## GeSnO4 (Cmmm)
B3LYP results
theoretical electronic band gap: 3.07 eV

## zinc-blende AlP (F-43m)
PBEsol results
theoretical electronic band gap: 1.45 eV
experimental value: band gap 2.45 eV (300 K)

## LiSbSeTe (P3m1)
SevenNet-l3i5 (machine-learned potential) results
GH: 11.62 GPa
E_Hill: 30.45 GPa
single-crystal elastic constant C11: 49.91 GPa
single-crystal elastic constant C12: 24.15 GPa
single-crystal elastic constant C13: 14.27 GPa
single-crystal elastic constant C33: 39.61 GPa

## Ti3CrMo2N6 (P-6), +0.75% biaxial strain in the (0001) plane
PBEsol results
atomic volume: 10.1 Å3/atom

## GeSi3O8 (C2/m), +2% biaxial strain parallel to (100), zero out-of-plane strain
WC results
theoretical electronic band gap: 3.12 eV

## WMo (R-3m)
r2SCAN results
remark: doubtful: it includes the strain energy of another functional's geometry
heat of formation: 0.44 eV/atom

## TaNbAs2 (Imm2), +1% biaxial strain parallel to (001), zero out-of-plane strain
optB88-vdW results
strain energy: 4.495 meV/atom
mean biaxial stress (tension positive): 3.902 GPa

## TaVN2 (Imm2)
PBE results
atomic volume: 9.9 Å3/atom

## zinc-blende HfC (F-43m)
LDA results
theoretical electronic band gap: 0.20 eV

## MgAg2SiS4 (I-42m)
optB88-vdW results
remark: doubtful: it includes the strain energy of another functional's geometry
configurational energy (I-4 ordering taken as zero): 22.55 meV/atom

## Cs2LiGaCl6 (P4/mmm)
PBE results
orientationally averaged effective hole mass (harmonic average): 1.659 mₑ

## WIrO4 (Cmmm), under uniaxial strain of -2.4% in the [010] direction, other dimensions fixed
revTPSS results
density of electronic states g(E) within roughly 0.2 eV on either side of the Fermi level: 0.255 states/eV per atom

## VSe2, 2D sheet, -0.5% uniaxial strain along the shortest lattice vector
PBEsol results
remark: not the ground state; doubtful
net magnetic moment μ: 0.08 μB per atom

## MoTiCr2N4 (P2/m), in the HfTiCr2N4 lattice
PBEsol results
density of electronic states g(E) within roughly 0.2 eV on either side of the Fermi level: 0.529 states/eV per atom
spin polarization near EF: 16.12 %
max. atomic spin moment ms: 2.327 Bohr magnetons

## HgZnSSe (R3m)
PBEsol results
length of lattice vector a: 4.047 angstrom
c-axis lattice parameter: 80.41 angstrom
mass density: 6.587 g/cm^3
average nearest-neighbour interatomic distance: 2.432 angstrom
shortest Zn nearest-neighbour distance: 2.306 angstrom
distance from zinc to the furthest atom in its first coordination sphere: 2.463 angstrom

## SnSiO4 (F-43m)
rigid-ion Morse (force field) results
minimum optical phonon frequency ω_min at the Γ point (imaginary modes negative): 76.61 cm-1